{"formula": "Co5Pd2", "sg": "C2/m", "case": "(100) surface, 8.4 Å film", "xc": "MGGAC", "DOS near EF (about ±0.2 eV) [states/eV per atom]": 0.791, "electron spin polarization in an energy window around EF [%]": -62.43, "maximum atom-resolved spin moment [Bohr magnetons]": 2.135}
{"formula": "ordered LaGa0.8Al0.2", "sg": "No. 123", "case": "(110) surface, 10.5 Å thick", "xc": "HISS", "DOS near EF (about ±0.2 eV) [states/eV per atom]": 0.446}
{"formula": "Ti2TaRh3", "sg": "P4/mmm", "case": "(110) surface, 4.1 Å film", "xc": "BEEF-vdW", "DOS near EF (about ±0.2 eV) [states/eV per atom]": 1.122}
{"formula": "MnPtAl", "sg": "No. 194", "case": "(11-20) surface, 4.3 Å thick", "xc": "DFT-r2SCAN", "DOS near EF (about ±0.2 eV) [states/eV per atom]": 0.666, "electron spin polarization in an energy window around EF [%]": -29.97, "maximum atom-resolved spin moment [Bohr magnetons]": 4.017}
{"formula": "ScAl2Si", "sg": "I-4m2", "case": "(100) surface, 7.7 Å film", "xc": "DFT-PBEsol", "DOS near EF (about ±0.2 eV) [states/eV per atom]": 0.550}
{"formula": "Sr2TaO4", "sg": "No. 139", "case": "(100) surface, 6.0 Å thick", "xc": "r²SCAN+D3(BJ)-ATM", "DOS near EF (about ±0.2 eV) [states/eV per atom]": 0.362}
{"formula": "Ti3Ni3GeSi2", "sg": "P-62m", "xc": "DFT-PBEsol", "DOS near EF (about ±0.2 eV) [states/eV per atom]": 0.627, "GH [GPa]": 96.51, "VRH Young's modulus [GPa]": 246.1, "elastic modulus C11 [GPa]": 287.2, "elastic modulus C12 [GPa]": 120.8, "elastic modulus C13 [GPa]": 135.2}
{"formula": "ordered Mg0.8Zn0.2Ag", "case": "(110) thin film, with a thickness of about 9 Å", "xc": "HSE12s", "remark": "doubtful", "DOS near EF (about ±0.2 eV) [states/eV per atom]": 0.322}